Simulation summary

DFT (LDA) run on rhombohedral CsZnCdBO₃Cl₂ (#146) finished: electron effective mass = 0.51 electron masses
DFT (LDA) run on tetragonal InAl₂P₂As (#119) (remark: doubtful) finished: electron effective mass = 0.33 electron masses
DFT-PBEsol run on orthorhombic SnGeSi₂O₈ (#71) finished: electron effective mass = 0.30 electron masses
DFT (LDA) run on triclinic Y₃CuO₆ (#2) finished: electron effective mass = 2.13 electron masses
DFT-PBEsol run on rhombohedral In₃Al₂P₄Sb (#160) finished: electron effective mass = 0.08 electron masses
DFT (r2SCAN) run on ScAlO3 (R3c) (remark: doubtful) finished: electron effective mass = 4.46 electron masses
DFT (r2SCAN) run on orthorhombic BaCa₂S₃ (#71) (remark: doubtful) finished: electron effective mass = 0.43 electron masses
BEEF-vdW run on tetragonal ordered Rb₀.₅Na₀.₅Br (#129) finished: electron effective mass = 0.40 electron masses
WC run on cubic strontium hexafluorogermanate (#225) finished: electron effective mass = 0.70 electron masses
r2SCAN+rVV10 run on orthorhombic SnSi₅C₆ (#21) finished: electron effective mass = 0.31 electron masses
DFT-PBEsol run on cubic ZrPtGe (#216) finished: electron effective mass = 1.11 electron masses
vdW-DF-cx run on NaAlI4 (I-4) (remark: doubtful) finished: electron effective mass = 0.57 electron masses
BEEF-vdW run on trigonal K₂BaO₂ (#164) finished: electron effective mass = 0.43 electron masses
DFT-PBEsol run on rhombohedral Ga₂Al₅P₇ (#160) finished: electron effective mass = 0.34 electron masses
r2SCAN+rVV10 run on trigonal SnGeSi₄ (#156) (remark: doubtful: the gap is so narrow that the bands may be inverted) finished: electron effective mass = 0.27 electron masses
DFT (r2SCAN) run on trigonal Sn₂GeSe₃ (#156) finished: electron effective mass = 0.24 electron masses
DFT-PBEsol run on rhombohedral K₂TlAsF₆ (#146) finished: electron effective mass = 0.90 electron masses
DFT-PBEsol run on trigonal TiSi₃C₄ (#156) finished: electron effective mass = 1.03 electron masses
MVS run on orthorhombic ordered InP₀.₅Sb₀.₅ (#26) finished: electron effective mass = 0.13 electron masses
vdW-DF run on rhombohedral CsLiS (#166) finished: electron effective mass = 0.40 electron masses
r2SCAN+rVV10 run on triclinic Sc₂Si₄O₁₁ (#2) finished: electron effective mass = 1.43 electron masses
DFT (r2SCAN) run on monoclinic CsRbHfBr₄I₂ (#8) (remark: doubtful) finished: electron effective mass = 1.43 electron masses
DFT (r2SCAN) run on orthorhombic Mg₂SbAsO₆ (#63) finished: electron effective mass = 0.85 electron masses
r2SCAN+D3(BJ) run on AsTeBr (P63mc) finished: electron effective mass = 0.25 electron masses